DFT results

CCSD(T) with measured sublimation enthalpies predicts that the reaction Rh(acac)(CO)2(g) + 1/2 SiH4(g) → Rh(s) + 1/2 SiH3OC(CH3)(CHC(CH3)(O))(g) + 2 CHCOH(g) + 1/2 CO2(g) (acac: acetylacetonate) has a reaction enthalpy at 298 K of 4.52 eV.
CCSD(T) with measured sublimation enthalpies gives the reaction RuCp2(g) + CH3CH(CH3)OH(g) → Ru(s) + 2 CpH(g) + CH3C(CH2)OH(g) a reaction enthalpy at 298 K of 1.60 eV.
ωB97M(2) with measured sublimation enthalpies and rev-vdW-DF2's formation energy of the solid predicts that the reaction MoO2Cl2(g) + 5 SiH3N(CH3)2(g) → MoSi2(s) + 5 CH3NCH2(g) + SiCl2(g) + 2 SiO(g) + 10 H2(g) (remark: the same calculation in ωB97M-V missed its lab check) has a reaction enthalpy at 298 K of 7.51 eV.
ωB97M(2) with measured sublimation enthalpies predicts that the reaction Mo(PF3)6(g) + 12 NH3(g) → Mo(s) + 6 N2(g) + 6 PH3(g) + 18 HF(g) (remark: the same calculation in ωB97M-V missed its lab check) has a reaction enthalpy at 298 K of 17.62 eV.